Computed values

| crystal | case | functional | remark | thermodynamic threshold energy at 0 K [eV] |
|---|---|---|---|---|
| gas-phase dissociative ionization e⁻ + S(NEtMe)2 → S(NEtMe) + NEtMe⁺ (rearranged) + 2 e⁻ | - | r2SCAN-D4//ωB97X-D3(BJ) | not checked against measurements | 7.10 |
| the gas-phase dissociative ionization e⁻ + GaF3(SMe2) → GaF2(SMe2) + F⁺ + 2 e⁻ | - | CCSD(T)//ωB97X-D3(BJ) | not checked against measurements | 22.98 |
| the gas-phase dissociative ionization e⁻ + Sb(SiMe3)Cl2 → Sb(SiMe3)Cl + Cl⁺ + 2 e⁻ | - | CCSD(T)//ωB97X-D3(BJ) | not checked against measurements | 16.22 |
| the gas-phase dissociative electron attachment e⁻ + Sc(NMe2)2(OH) → Sc(NMe2)(OH) + NMe2⁻ | - | B2GP-PLYP-D3(BJ)//ωB97X-D3(BJ) | not checked against measurements | 3.32 |
| the gas-phase dissociative electron attachment e⁻ + Cu(acac)(C2Me2) → Cu(C2Me2)⁻ (as loosely held pieces) + acac | C2Me2: 2-butyne, acac: acetylacetonato | PBE0-D3(BJ)//ωB97X-D3(BJ) | not checked against measurements | 3.67 |
| gas-phase dissociative ionization e⁻ + YCl2(NHtBu) → YCl(NHtBu) + Cl⁺ + 2 e⁻ | - | r2SCAN-D4//ωB97X-D3(BJ) | not checked against measurements | 18.42 |
| gas-phase dissociative ionization e⁻ + Ge(dmae)2 → Ge(dmae)⁺ + dmae + 2 e⁻ | dmae: 2-dimethylaminoethoxo | PBE0-D3(BJ)//ωB97X-D3(BJ) | not checked against measurements | 9.16 |
| capture of a free electron by vapor-phase TeH(NiPr$_2$) with dissociation to TeH⁻ + NiPr$_2$ | - | B2GP-PLYP-D3(BJ)//ωB97X-D3(BJ) | not checked against measurements | -0.30 |
| dissociative electron ionisation of an isolated Sb(CF$_3$)$_2$ molecule into Sb(CF$_3$)⁺, neutral CF$_3$ and 2 outgoing electrons | - | CCSD(T)//ωB97X-D3(BJ) | not checked against measurements | 11.21 |
| gas-phase dissociative ionization e⁻ + BMe3(PMe3) → BMe2(PMe3)⁺ + CH3 + 2 e⁻ | - | B2GP-PLYP-D3(BJ)//ωB97X-D3(BJ) | not checked against measurements | 8.26 |
| gas-phase dissociative ionization e⁻ + As(iPr)3 → As(iPr)2⁺ + iPr + 2 e⁻ | - | PBE0-D3(BJ)//ωB97X-D3(BJ) | not checked against measurements | 9.44 |
| the gas-phase ion-pair formation e⁻ + Ni(NMe2) → Ni⁻ + NMe2⁺ (rearranged) + e⁻ | - | ωB97M-V//ωB97X-D3(BJ) | not checked against measurements; the double hybrid and the other functionals disagree | 6.94 |
| gas-phase dissociative ionization e⁻ + B(CH2Ph)Cl2 → B(CH2Ph)Cl + Cl⁺ + 2 e⁻ | - | CCSD(T)//ωB97X-D3(BJ) | not checked against measurements | 18.09 |
| the gas-phase dissociative electron attachment e⁻ + InBr3(OMe2) → InBr2(OMe2)⁻ + Br | - | CCSD(T)//ωB97X-D3(BJ) | not checked against measurements | 0.52 |
| the gas-phase ion-pair formation e⁻ + GaMe(NEt2) → Ga(NEt2)⁺ + CH3⁻ + e⁻ | - | CCSD(T)//ωB97X-D3(BJ) | not checked against measurements | 8.39 |
| gas-phase electron-impact dissociative ionization e + C$_2$F$_5$CH=CH$_2$ → F⁺ + CF$_3$CFCHCH$_2$ + 2e | parent molecule: 3,3,4,4,4-pentafluoro-1-butene | CCSD(T)//ωB97X-D3(BJ) | - | 21.79 |